{"formula": "YNi4In", "sg": "F-43m", "xc": "HSE", "calculated band gap [eV]": 0.00}
{"formula": "monoclinic BaRaPdO3 (barium radium palladium oxide)", "sg": "C2/c", "xc": "HISS", "calculated band gap [eV]": 2.55}
{"formula": "tetragonal ordered Hg0.5Zn0.5Te", "sg": "I-42d", "case": "at 4.5 gigapascals", "xc": "HSE", "calculated band gap [eV]": 1.28}
{"formula": "cubic ErPtP (erbium platinum phosphide)", "sg": "F-43m", "xc": "GGA-PBEsol", "calculated band gap [eV]": 0.00}
{"formula": "orthorhombic Ti-V-W compound TiVW2", "sg": "Cmmm", "xc": "r²SCAN", "calculated band gap [eV]": 0.00}
{"formula": "MgScCu", "sg": "Cmcm", "xc": "GGA-PBEsol", "calculated band gap [eV]": 0.00}
{"formula": "Zn2GeO4", "sg": "Pbam", "case": "on the lattice of Zn2SiO4", "xc": "r²SCAN", "calculated band gap [eV]": 2.71, "experiment": "unstrained Zn2GeO4 (R-3): band gap = 4.9 eV (300 K)"}
{"formula": "CsPH2", "sg": "Imm2", "xc": "HSE", "calculated band gap [eV]": 2.88}